Simulation summary

With HSE, we obtain for interstitial H in amorphous InGaZnO4 of low density (5.24 g/cm³) (mean over sites) (remark: a learned potential made the glass; not checked against measurements; the RPA puts such levels lower in energy; some of its traps are shallow in r2SCAN, and may ionise in a larger cell) a (+1/-1) transition level below the conduction band of -0.42 eV and a trap depth below EC of the (+1/-1) level, after any downhill migration hop in each charge state of -0.42 eV.